At the r2SCAN meta-GGA level, an O atom (bonded to 3 In and 1 Ga; 3.03 Å from the defect) at an O vacancy holding one H (charge -1; as H on metal; the missing O was bonded to 2 In and 1 Ga; nearest metals Zn at 1.7 Å, In at 2.0 Å, In at 2.5 Å, Zn at 3.0 Å and Ga at 3.5 Å) in amorphous InGaZnO4 (cooled at 270 K/ps) (remark: not checked against measurements; a learned potential made the glass; it may ionize in a larger cell; metals trap two of the electrons, and in HSE06 such forms are almost never as stable as charge +1; without the cell's charged background, about 0.2 eV higher per unit of positive charge; with the core hole its sign may differ) shows an initial-state O 1s core-level binding energy shift relative to the O average in the defect-free film of 0.08 eV and an O 1s binding energy shift in the initial-state approximation, relative to the same atom without the defect of -0.29 eV.